Computed values

We ran a mean-field microkinetic model on r²SCAN+rVV10//rev-vdW-DF2 (worse than guessing on published processes) on thermal ALD of CuAl2 on Al/Cu-terminated θ-CuAl2(101) from Cu(acac)2, then AlH(CH3)2 (doses: 10 Pa for 2 s then 100 Pa for 10 s, with 5 s purges, acac: acetylacetonate) (remark: this model missed its lab check; growth from the precursor alone may be false; the precursor already loosens a ligand as it lands; the model has no sink for the precursor's carbon, so any that stays limits growth; saturation is unsure, as dense layers rebuild the surface; the cycles deposit an excess of the co-reactant's metal, off the film's composition, with solid Al2O3 favoured; the co-reactant alone keeps depositing its own metal) and found that its net Al growth per cycle (300 °C) is 150000 atoms/nm² and its net Cu growth per cycle (300 °C) is 1.6 atoms/nm².
We ran a mean-field microkinetic model on r²SCAN+rVV10//rev-vdW-DF2 (worse than guessing on published processes) on thermal ALD of NiAl on Al/Ni-terminated NiAl(110) from Ni(dmap)2, then Al(CH3)3, then H2 (doses: 10 Pa for 2 s then 100 Pa for 10 s then 100 Pa for 10 s, with 5 s purges, dmap: 1-dimethylamino-2-propoxide) (remark: this model missed its lab check; growth from the precursor alone may be false; the model has no sink for the precursor's carbon, so any that stays limits growth; saturation is unsure, as dense layers rebuild the surface; no growth of NiAl, with solid Al2O3 favoured; that may be false, as this functional puts deposition too far uphill; a gap in growth may be false, as a full layer can jam in the model) and found that its net Al growth per cycle (300 °C) is 0.45 atoms/nm² and its net Ni growth per cycle (300 °C) is 0.00 atoms/nm².
We ran a mean-field microkinetic model on rev-vdW-DF2 (worse than guessing on published processes) on Ni(CO)4/Al(CH3)3/H2 thermal ALD of Ni2Al3 (dosed in that order) on Al-terminated Ni2Al3(10-11) (doses: 10 Pa for 2 s then 100 Pa for 10 s then 100 Pa for 10 s, with 5 s purges) (remark: this model missed its lab check; growth from the precursor alone may be false; the model has no sink for the precursor's carbon, so any that stays limits growth; saturation is unsure, as dense layers rebuild the surface; unlimited, CVD-like growth from an endless supply of gas, with solid C favoured) and found that its net Al growth per cycle (400 °C) is 280 atoms/nm² and its net Ni growth per cycle (400 °C) is 270 atoms/nm².